Simulation summary

Task: estimate the PBE0@PBE result for a two-dimensional (2D) nanosheet of lead zinc selenide PbZnSe2 (in-plane strain: +3%, biaxial) (remark: doubtful).
Answer: EA 4.99 eV

Task: estimate the DFT (PBE) result for CdHgSe2 in P3m1 (-1.5% uniaxial strain along [1-100]).
Answer: V/N 30.2 Å³/atom

Task: estimate the DFT (PBE) result for tetragonal barium titanium tin oxide Ba2TiSnO6 in P4/mmm, no. 123 (under biaxial strain of -0.8% in the (100) plane).
Answer: unit-cell parameter c 8.105 Å, ρ 6.544 g/cm^3, average nearest-neighbor distance 2.174 Å, minimum first-shell coordination distance d_min of Ti 1.948 Å, longest Ti–neighbour distance in the first coordination sphere 2.065 Å and out-of-plane strain ε⊥ for the (100) orientation 0.563 %

Task: estimate the optB88-vdW result for TiMoS4 in Cm.
Answer: electronic density of states near the Fermi level (within about 0.2 eV) 0.616 states/eV per atom

Q: What does PET-MAD-S 1.6 (machine-learned potential) give for orthorhombic ordered Sn0.5Ge0.5O2 in Cmmm, no. 65 (+4.5% uniaxial deformation along [100]) (remark: without LO-TO splitting)?
A: The maximum zone-center phonon frequency (no LO-TO splitting) is 777 cm⁻¹.

Q: What does DFT (r2SCAN) give for orthorhombic NbTa5IrPt intermetallic in Pmm2, no. 25 (under biaxial strain of +2% in the (100) plane)?
A: The lattice constant a is 5.111 Å, the lattice parameter b is 5.269 Å, the unit-cell parameter c is 5.240 Å, the ρ is 16.30 g/cm^3, the average nearest-neighbor distance is 2.660 Å and the minimum first-shell coordination distance d_min of Ta is 2.549 Å.

Q: What does DFT (PBE) give for trigonal cadmium manganese telluride CdMn3Te4 in P-3m1, no. 164 (at a pressure of 3 GPa)?
A: The highest spin moment of any atom is 3.901 Bohr magnetons.

Task: estimate the DFT (PBE) result for tetragonal gallium aluminum antimonide GaAl2Sb3 in I-4m2, no. 119.
Answer: V/N 30.0 Å³/atom

Q: What does DFT (PBEsol) give for monoclinic magnesium zinc oxide Mg5Zn2O7 in C2/m, no. 12 (+4.5% uniaxial deformation along [010])?
A: The lowest q = 0 optical phonon frequency ν_opt (minus sign if imaginary) is 131.0 cm⁻¹, the mean high-frequency relative permittivity is 3.799 and the zero-frequency electronic refractive index (directional average) is 1.949.

Task: estimate the DFT (r2SCAN) result for In2GaAs3 in Imm2.
Answer: computed minimum vertical band gap 0.228 eV

Task: estimate the rev-vdW-DF2 result for CdCl2-type nickel chloride in R-3m, no. 166 (under biaxial strain of +1% in the (0001) plane) (remark: without LO-TO splitting).
Answer: maximum zone-center phonon frequency (no LO-TO splitting) 259 cm⁻¹

Q: What does r2SCAN+D3(BJ)-ATM give for GaN (gallium nitride) ((0001)-plane biaxial strain: +1.5%, cell clamped out of plane)?
A: The mh* (harmonic average over directions) is 0.420 mₑ, the energy relative to the unstrained structure is 7.703 meV atom⁻¹ and the mean biaxial stress (tension positive) is 7.041 GPa.
Experimentally, unstrained GaN (P63mc) has a hole mass of 0.6 m_e (300 K).